Simulation summary

Task: estimate the r²SCAN result for CaHSCl (P63mc) (on the lattice of SrHSCl).
Answer: εs 7